First-principles data

1. tetragonal CuSe [P4/nmm]: r²SCAN+rVV10 (remark: doubtful: it includes the strain energy of another functional's geometry) total energy with respect to the P63/mmc structure 55.46 meV per atom
2. zinc-blende BN: DFT (PBE) (remark: doubtful: it includes the strain energy of another functional's geometry) total energy with respect to the P63/mmc structure 57.83 meV per atom